Computed values

marcasite-type FeSe2 (space group Pnnm) by HSE06+SOC => thermopower of the undoped material at 900 K assuming DOS-proportional scattering 380 uV/K
Ti7Sn3O20 (space group Cmmm) by r²SCAN+SOC => thermopower of the undoped material at 900 K assuming DOS-proportional scattering -278 uV/K
Ba4MgSi2N6 (space group Fddd) by r²SCAN+SOC => thermopower of the undoped material at 900 K assuming DOS-proportional scattering -1007 uV/K
rocksaline MgMoN2 by HSE06+SOC => thermopower of the undoped material at 600 K assuming DOS-proportional scattering 891 uV/K
CuCd2GaSe4 (space group I-42m) by HSE06+SOC => thermopower of the undoped material at 900 K assuming DOS-proportional scattering -698 uV/K
alpha-Na2MgPb by r²SCAN+SOC (remark: The undoped crystal's own electrons and holes change the coefficient by 10 μV/K or more up to 10²⁰ per cm³ at 300 K, up to 10²⁰ at 600 K and up to 10²⁰ at 900 K, and the second set's often at heavier doping and lower temperature too. Those values, of which some even have their sign reversed, hang on the overlap, and on giving electrons and holes the same relaxation time. r2SCAN can close a real gap. HSE06 gives these bands no gap) => thermopower of the undoped material at 300 K assuming DOS-proportional scattering 2 uV/K, thermopower of the undoped material at 600 K assuming DOS-proportional scattering 1 uV/K
PrPt2 (space group Fd-3m) by HSE06 hybrid DFT => thermopower of the undoped material at 300 K assuming DOS-proportional scattering 7 uV/K, thermopower of the undoped material at 600 K assuming DOS-proportional scattering 10 uV/K, thermopower of the undoped material at 900 K assuming DOS-proportional scattering 12 uV/K
Sr3In5 (space group Cmcm) by r²SCAN+SOC (remark: The undoped crystal's own electrons and holes change the coefficient by 10 μV/K or more up to 10²¹ per cm³ at 300 K, up to 10²¹ at 600 K and up to 10²¹ at 900 K, and the second set's often at heavier doping and lower temperature too. Those values hang on the overlap, and on giving electrons and holes the same relaxation time. r2SCAN can close a real gap. HSE06 gives these bands no gap) => thermopower of the undoped material at 300 K assuming DOS-proportional scattering 0 uV/K, thermopower of the undoped material at 600 K assuming DOS-proportional scattering 4 uV/K, thermopower of the undoped material at 900 K assuming DOS-proportional scattering 7 uV/K
PdF4 (palladium tetrafluoride) (space group Fdd2) by r²SCAN+SOC (remark: The undoped crystal's own electrons and holes change the coefficient by 10 μV/K or more up to 10¹⁹ per cm³ at 900 K, and the second set's often at heavier doping and lower temperature too. Those values hang on the gap, and on giving electrons and holes the same relaxation time. r2SCAN usually makes a gap too narrow. HSE06 gives these bands a gap of 2.97 eV; The holes are so heavy that they may hop rather than move in bands, which the calculation assumes) => thermopower of the undoped material at 600 K assuming DOS-proportional scattering -173 uV/K
FeRuTe4 (space group P2/m) by HSE06+SOC => thermopower of the undoped material at 600 K assuming DOS-proportional scattering 716 uV/K, thermopower of the undoped material at 900 K assuming DOS-proportional scattering 504 uV/K
PbCl2-type ThS2 (space group Pnma) by r²SCAN+SOC => thermopower of the undoped material at 600 K assuming DOS-proportional scattering -160 uV/K
Na2CuP (space group Cmcm) by HSE06+SOC => thermopower of the undoped material at 600 K assuming DOS-proportional scattering -859 uV/K, thermopower of the undoped material at 900 K assuming DOS-proportional scattering -616 uV/K
Ti3Pt4Sb4 (space group I-42m) by HSE06+SOC => thermopower of the undoped material at 600 K assuming DOS-proportional scattering -251 uV/K, thermopower of the undoped material at 900 K assuming DOS-proportional scattering -107 uV/K
SnN2S2 (space group C2/m) by r²SCAN+SOC => thermopower of the undoped material at 900 K assuming DOS-proportional scattering -952 uV/K
LaAgTiO4 (space group P4/nmm) by r²SCAN+SOC => thermopower of the undoped material at 900 K assuming DOS-proportional scattering -1039 uV/K
SnWO4 (tin tungstate) (space group Pnna) by HSE06+SOC => thermopower of the undoped material at 900 K assuming DOS-proportional scattering -783 uV/K
AgNbTeO6 (space group P-31c) by HSE06+SOC => thermopower of the undoped material at 900 K assuming DOS-proportional scattering -1098 uV/K
Ti2TlC (space group P63/mmc) by HSE06+SOC => thermopower of the undoped material at 900 K assuming DOS-proportional scattering 7 uV/K
2H-molybdenum diselenide by HSE06+SOC => thermopower of the undoped material at 600 K assuming DOS-proportional scattering 556 uV/K
shcherbinaite (vanadium pentoxide) by r²SCAN+SOC => thermopower of the undoped material at 900 K assuming DOS-proportional scattering -181 uV/K
Ca4N2S (space group Cmcm) by HSE06+SOC => thermopower of the undoped material at 900 K assuming DOS-proportional scattering -1026 uV/K
CuGaTe2 (copper gallium telluride) (space group P3m1) by HSE06+SOC => thermopower of the undoped material at 300 K assuming DOS-proportional scattering -12 uV/K, thermopower of the undoped material at 600 K assuming DOS-proportional scattering -30 uV/K, thermopower of the undoped material at 900 K assuming DOS-proportional scattering -27 uV/K
PdGeS3 (space group C2/m) by r²SCAN+SOC (remark: The undoped crystal's own electrons and holes change the coefficient by 10 μV/K or more up to 10¹⁸ per cm³ at 900 K, and the second set's often at heavier doping and lower temperature too. Those values hang on the gap, and on giving electrons and holes the same relaxation time. r2SCAN usually makes a gap too narrow. HSE06 gives these bands a gap of 2.22 eV) => thermopower of the undoped material at 600 K assuming DOS-proportional scattering -804 uV/K
Mg6CdZnO8 (space group P4/mmm) by r²SCAN+SOC => thermopower of the undoped material at 900 K assuming DOS-proportional scattering -904 uV/K